[r²SCAN] monoclinic VSiO₃ (C2/c, monoclinic): calculated smallest direct gap = 2.11 eV
[HSE06] tetragonal TaVO₄ (I4₁md, tetragonal): calculated VBM–CBM gap = 2.77 eV
[r²SCAN] SrRh2 (Fd-3m): E_form = -0.28 eV/atom
[r²SCAN+rVV10] V5Se4S4 (C2/m): net magnetic moment μ = 0.69 μB/atom